## Ba4O3F2 (space group C2/m), electrons in the conduction band
HSE06 + spin-orbit coupling results
max. power factor/τ (Seebeck magnitude ≥ 100 μV/K, T = 300 K): 8.5 ×10¹⁰ W/(m K² s)

## BiTeO4 (space group Cc), mobile holes (h⁺)
r²SCAN + spin-orbit coupling results
thermopower S with 1e+18 carriers/cm³ at 900 K: 789 uV/K
thermopower S with 1e+19 carriers/cm³ at 900 K: 591 uV/K
thermopower S with 1e+20 carriers/cm³ at 900 K: 393 uV/K
thermopower S with 1e+21 carriers/cm³ at 900 K: 196 uV/K

## Ni15Ti4O24 (nickel titanium oxide) (space group P-3m1)
HSE06 results
high-frequency dielectric constant ε∞: 4.88
refraction index: 2.21
optical birefringence: 0.005
optical reflectivity at photon energies below Eg: 0.142
electronic polarizability αe: 58.4 Å³ per formula unit

## GaS (space group P-6m2), electrons
r²SCAN + spin-orbit coupling results
thermopower S with 1e+18 carriers/cm³ at 600 K: -674 uV/K
thermopower S with 1e+19 carriers/cm³ at 600 K: -476 uV/K
thermopower S with 1e+20 carriers/cm³ at 600 K: -279 uV/K
thermopower S with 1e+21 carriers/cm³ at 600 K: -97 uV/K